Computed values

bcc Fe in Im-3m, #229
functional: DFT-LDA
magnetic moment: 2.15 μB/atom
lab value: saturation moment per atom 2.22 μB (bulk)

FeTaS2Se2 in P-6m2, #187
functional: DFT-LDA
magnetic moment: 0.24 μB/atom

Fe2PtPd in P4/mmm, spins alternating (001) planes
functional: DFT (PBEsol)
magnetic moment: 0.00 μB/atom

Ca2TiMnO6 in P4/mmm, #123, on the lattice of Sr2TiMnO6
functional: DFT-LDA
magnetic moment: 0.30 μB/atom

MoFeGa2Ge2 in P-4m2, #115, +1.6% uniaxial strain along [100], other dimensions held
functional: DFT-LDA
magnetic moment: 0.33 μB/atom

MnCoB8 in P2/m, #10, +3% biaxial strain in the (001) plane
functional: rSCAN
magnetic moment: 0.17 μB/atom

Nb2MnB2 in P4/mbm
functional: DFT (r2SCAN)
magnetic moment: 0.13 μB/atom

NiFe in R-3m, #166
functional: DFT-LDA
magnetic moment: 1.33 μB/atom
lab value: Fe0.5Ni0.5 (alloy, Fm-3m): saturation moment per atom 1.56 μB (single crystal, 300 K, disordered, volume magnetization)